Formula	Space group	Case	Functional	Remark	Result	measured
tetragonal ZrTiSi(001) surface	I4/mmm	thickness t = 22.0 Å	r2SCAN	-	γ_surf 1.83 J/m²	-
trigonal Pb3Se2Te(10-10) surface	P-3m1	thickness t = 11.4 Å	HSE06	-	average nearest-neighbor distance 2.906 Å; slab thickness between the outermost nuclei 9.982 Å; shortest interatomic distance 2.786 Å	-
triclinic PdSe6Br2	P-1	Te_Br defect, 1 out of 6	rVV10	-	energy of substitution 1.08 eV	-
orthorhombic NaAgO	Cmme	Co_Ag defect, 1 out of 8	r2SCAN	-	total spin moment m_s of the cell 2 μ_B; largest atomic spin magnetic moment 1.810 μ_B	-
rhombohedral ordered ZnS0.125Te0.875	R3m	-	HSE06	-	calculated max. energy gap near E_F 1.488 eV; calculated gap between the highest occupied and lowest unoccupied levels 1.488 eV	-
tetragonal ordered Si0.5Ge0.5	P-4m2	Sn_Ge defect (next to 2 Ge and 2 Si), 1 out of 32	HSE06	-	calculated max. energy gap near E_F 0.896 eV; calculated gap between the highest occupied and lowest unoccupied levels 0.896 eV	Si0.5Ge0.5 (alloy, amorphous): optical gap = 1.45 eV (film, hydrogenated a-Si,Ge:H, about 50 at.% Ge, glow discharge, Tauc plot)
SnGeTe3	P-31m	sheet, 2 layers	r2SCAN+rVV10	-	cleavage energy E_cl 0.34 J/m²	-
tetragonal Sr2MnO3F(100) surface	P4/nmm	thickness t = 5.7 Å	optB88-vdW	not the ground state; doubtful: it includes the strain energy of another functional's geometry	γ_surf 1.15 J/m²	-
monoclinic In3Ga5P4As4	Cm	-	GW (G₀W₀@r2SCAN)	-	calculated energy band gap 1.26 eV	-
trigonal Mg2SiO4	P-3m1	Co_Mg defect (site 2 of 2), 1 out of 12	PBEsol+DMFT	-	maximum dynamically screened moment of a d shell in the paramagnetic state 2.871 μ_B; maximum equal-time d-shell moment 2.894 μ_B	-
hcp Co	P63/mmc	Be_Co defect, 1 out of 36	r2SCAN	-	density of electronic states g(E) within roughly 0.4 eV on either side of the Fermi level 0.840 states/eV per atom; spin polarization near the Fermi level -66.00 %; largest atomic spin magnetic moment 1.843 μ_B	-
monoclinic W4SiSe7	C2/m	middle one of the dopant pairs	rVV10	-	pair interaction energy (negative = attractive) -0.310 eV	-
Ba4SeSTe2	Pmm2	-	TASK	doubtful	CBM effective mass 0.42 m0	-
cubic Fe2AlSi	Pm-3m	-	vdW-DF2	-	density of electronic states g(E) within roughly 0.4 eV on either side of the Fermi level 0.836 states/eV per atom	-
rhombohedral Ag6Cu	R-3m	-	EAM (force field)	-	VRH shear modulus G 32.20 GPa; VRH Young's modulus 87.98 GPa; elastic constant C11 162.7 GPa; elastic constant C12 86.21 GPa; elastic constant C13 77.82 GPa; elastic constant C33 177.0 GPa	-
Ta3Nb4Fe	P4/mmm	Mo substituting for Nb (14-fold site), 1 in 16	PBEsol	-	cell parameter a 3.215 Å; c 12.85 Å; average bond length at the dopant site (14 nearest neighbors) 2.911 Å; volume change per atom -0.448 %	-